Calculated properties

Within HSE06+D3(BJ), an ultrathin sheet of SnGeSe₄ is found to have an IP of 6.23 eV. Within GW (G₀W₀@PBE), cristobalite-type BPO4 [I-4] is found to have a computed direct band gap of 10.57 eV. Within GGA-PBEsol, CrN [I4/mmm] (remark: doubtful) is found to have a density of electronic states g(E) within roughly 0.4 eV on either side of the Fermi level of 0.652 states/eV per atom. Within rSCAN, RhCo₃ [P6̄m2] is found to have a density of electronic states g(E) within roughly 0.2 eV on either side of the Fermi level of 0.844 states/eV per atom, a mean Fermi velocity ⟨vF⟩ of 3.671 10⁵ m/s, a DOS spin polarization near EF of -60.02 % and a largest local magnetic moment (spin contribution) of 1.961 Bohr magnetons. GaAl₃O₆ [R3̄] was studied in PBEsol+D3(BJ) (remark: doubtful: it includes the strain energy of another functional's geometry), where its formation energy per atom equals -2.82 eV/atom. Within GGA-PBEsol, Ca2Cu [Pnma] is found to have a maximum distance from Ca to its first-shell neighbors of 3.298 Å. Within WC, LiOsCa₂O₆ [Fm3̄m] is found to have a computed E_gap of 0.00 eV. Within PET-MAD-S 1.6 (machine-learned potential), GaAlPSb [Pmm2] (remark: without LO-TO splitting) is found to have a highest phonon wavenumber at q = 0 (without LO–TO splitting) of 392 1/cm.